Calculated properties

At the HSEsol level, NbCrW4CN5 in Pm shows a net magnetic moment μ of 0.21 μB per atom. According to DFT-r2SCAN, monoclinic BaV3O8 in No. 12 ((001) in-plane biaxial strain of +2%, no out-of-plane cell relaxation) has a net magnetic moment μ of 0.08 μB per atom. At the DFT-PBEsol level, trigonal CoRh in No. 164 shows a net magnetic moment μ of 0.88 μB per atom. According to DFT-HSE06, cubic CoCuBi in No. 216 has a net magnetic moment μ of 0.67 μB per atom.